Crystal & Space group & System & Theory & Strong-absorption onset (α = 10 μm⁻¹) [eV] & R(589 nm) [%] & RI at 589 nm & Extinction coefficient k at 589 nm & RI at 193 nm & Extinction coefficient k at 193 nm & observed \\
\hline
tetragonal silver aluminum selenide & P4̄m2, tetragonal & (001)-plane biaxial strain: -3% & PBEsol & 2.698 & 26.27 & 3.070 & 0.301 & 2.137 & 2.080 & unstrained AgAlSe2 (chalcopyrite, I-42d): refractive index = 2.47 \\